Simulation summary

polar orthorhombic (Pca21) HfO2 with Se on 6.25% of the anion sites, mechanically free, Hf₃₂O₆₀Se₄ cell, homogeneous polarization reversal along the pathway through the tetragonal polymorph / r²SCAN+rVV10 (remark: the tetragonal structure is no minimum here, so the path may pass by others) / mean anion shift relative to the cation sublattice 0.745 Å / path-averaged Z* per anion -1.95 e
adlayer of atomic Ni on Ni-terminated δ-Ni2Si(100) (axes b < a < c), lateral cell area: 1.05 nm² / r²SCAN+rVV10//rev-vdW-DF2 (remark: not checked against measurements; may include the slab's own magnetism; the program warned about an electronic state) / integral formation energy per adsorbate at 3.8 nm⁻², Ni(s) reference 0.17 eV
Ruddlesden-Popper phase Sr₃Ti₂O₇ with 2 Ba substituted for Sr in a cell of 2 formula units, lowest arrangement found, stress-free, space group I4/mmm, the ideal Ruddlesden-Popper cell's axes a ≤ b / r²SCAN+rVV10 (remark: not checked against measurements; from finite fields, so perhaps 2-3% low) / high-frequency dielectric constant along a 5.08 / optical dielectric constant along the b axis 5.08 / ε_∞ along c 4.86
Sn-segregated Cu(111)/3C-SiC(1̄1̄1̄) coincidence interface, C-terminated, one solute per 0.72 nm² of interface, lattice-matched at 13:9 surface cells with a 13.9° twist, mismatch strain of -1.4% and -1.4% taken up by SiC / RPBE (remark: the same calculation in r2SCAN missed its lab check; an idealized interface, with no sites tried inside the SiC; includes a transfer of charge that parted faces wouldn't have) / Rice-Wang strengthening energy per solute atom (positive = strengthening, negative = embrittling), solute remaining on the SiC surface -1.76 eV
O at the Σ13 (431)[-111] symmetric tilt grain boundary in bcc Mo, one solute atom per 1.01 nm² / r2SCAN (remark: this method missed its lab check) / minimum segregation energy over all sites, relative to an interstitial site in bulk Mo (negative if bound) -2.27 eV
4-layer stack of H-MoTe2 in AbA BaB AcA CaC stacking, stacking notation starts at the bottom, capitals mark anions / LDA (remark: not checked against measurements; the LDA lacks long-range dispersion) / interlayer binding energy per interface 14.93 meV/Å²
cubic titanium(III) nitride (TiN) (space group Fm3̄m), stretched along [111], otherwise unconstrained / PBEsol (remark: not checked against measurements; in r2SCAN an instability sets in before the peak) / engineering strain corresponding to the ideal tensile strength 42.5 %
4H-SiC(0001), with one OH on each top Si atom, ordered monolayer of the silanetriol C8H20O3Si (O-H* + R-Si(OH)3 → O-Si(OH)2R* + H2O, R = octyl), 2-molecule cell, 3.49 molecules/nm² / rev-vdW-DF2 (remark: on the hexagonally stacked one of this polytype's two terraces; the silanes aren't cross-linked) / number of gauche dihedrals in the tail chains 0 per cell / avg. no. of bonds to substrate 1 per molecule / avg. bond length, adsorbate Si to substrate O 1.65 Å
GaAs(110), with one OH on each top Ga and one H on each top As, etch step *Ga + *AsH + HF(g) + HF(g) → *Ga-F + *AsH-H + HF(g) (HF splitting its H-F bond over Ga and AsH, with a second HF as the proton's relay), A = 1.35 nm² per surface cell / HSE06-D3(BJ)//r²SCAN+rVV10 (remark: not checked against measurements; an adsorbed atom ends beneath the surface; the surface is metastable, as it has a lower form) / best-site net reaction energy including product desorption, relative to the separated reactants 0.11 eV
elementary step Co(CO)₃(NO)* + O* → Co(CO)₂(NO)* + CO₂* on Co(0001) / optB88-vdW//rev-vdW-DF2 (remark: this method puts whole depositions too far uphill; a ligand is bound by another atom than usual) / reaction energy with each species adsorbed separately 0.99 eV
gaseous trihydrido(trimethylamine)aluminium (AlH3(NMe3)), Al atom (bonded to 3 H and N), in the isolated-molecule limit / HSE06 ΔSCF on r²SCAN+rVV10 geometries (remark: its lab check passed, but lacked some of these elements; its calibration, in a metal, may not carry over) / Al 2p3/2 core ionization energy (vacuum-level reference, calibrated using one measured peak) 78.42 eV
bixbyite diindium trioxide, Mn incorporated on the In sublattice, 24d Wyckoff site with 6 oxygen neighbors, average site–O distance 2.19 Å / DD-RSH-CAM (remark: a lower state may be missing; a further charge may be stable; this method missed its lab check) / lowest stable charge state q 0.00 e